Calculated properties

1. Na₂CdGe₂S₆ (space group Cc, monoclinic): r²SCAN (remark: signs depend on the cell's orientation) electrons' part of the Pockels coefficient (r62) 1.01 pm/V, electrons' part of the Pockels coefficient (r51) -0.88 pm/V, electrons' part of the Pockels coefficient (r21) 0.93 pm/V, electrons' part of the Pockels coefficient (r53) -0.72 pm/V, electrons' part of the Pockels coefficient (r33) 0.66 pm/V, electrons' part of the Pockels coefficient (r11) 0.57 pm/V
2. Ag₂MgSiSe₄ (space group I4̄2m, tetragonal): r²SCAN and r²SCAN+rVV10 (remark: signs depend on the cell's orientation) electrons' part of the Pockels coefficient (r41) 0.97 pm/V, electrons' part of the Pockels coefficient (r63) 1.08 pm/V
3. lanthanum hafnium oxynitride (LaHfO₂N) (space group I2₁2₁2₁, orthorhombic): r²SCAN (remark: signs depend on the cell's orientation) electrons' part of the Pockels coefficient (r52) 0.85 pm/V, electrons' part of the Pockels coefficient (r63) 0.81 pm/V, electrons' part of the Pockels coefficient (r41) 0.91 pm/V
4. ordered BeSn₀.₅Ge₀.₅As₂ (space group I4̄, tetragonal): r²SCAN (remark: signs depend on the cell's orientation) electrons' part of the Pockels coefficient (r63) -1.59 pm/V, electrons' part of the Pockels coefficient (r41) -1.65 pm/V, electrons' part of the Pockels coefficient (r51) 0.29 pm/V, electrons' part of the Pockels coefficient (r13) 0.28 pm/V
5. ordered Mg₀.₅Zn₀.₅Se (space group P4̄m2, tetragonal): r²SCAN and r²SCAN+rVV10 (remark: signs depend on the cell's orientation) electrons' part of the Pockels coefficient (r13) 1.32 pm/V, electrons' part of the Pockels coefficient (r51) 1.36 pm/V
6. InTaO4 (space group Pnc2): r²SCAN (remark: signs depend on the cell's orientation) electrons' part of the Pockels coefficient (r33) 0.49 pm/V, electrons' part of the Pockels coefficient (r42) 0.36 pm/V, electrons' part of the Pockels coefficient (r13) 0.29 pm/V, electrons' part of the Pockels coefficient (r23) 0.34 pm/V, electrons' part of the Pockels coefficient (r51) 0.32 pm/V
7. Ag2Ga2Te3S (space group C2): r²SCAN and r²SCAN+rVV10 (remark: signs depend on the cell's orientation) electrons' part of the Pockels coefficient (r63) -3.61 pm/V, electrons' part of the Pockels coefficient (r12) 3.40 pm/V, electrons' part of the Pockels coefficient (r52) -3.62 pm/V, electrons' part of the Pockels coefficient (r41) -3.61 pm/V, electrons' part of the Pockels coefficient (r43) -3.22 pm/V, electrons' part of the Pockels coefficient (r32) -3.19 pm/V
8. K₂HAsO₄·6H₂O (space group Cc, monoclinic): r²SCAN (remark: signs depend on the cell's orientation) electrons' part of the Pockels coefficient (r51) 0.29 pm/V, electrons' part of the Pockels coefficient (r31) 0.31 pm/V, electrons' part of the Pockels coefficient (r33) 0.05 pm/V, electrons' part of the Pockels coefficient (r13) 0.29 pm/V, electrons' part of the Pockels coefficient (r23) 0.24 pm/V, electrons' part of the Pockels coefficient (r53) 0.31 pm/V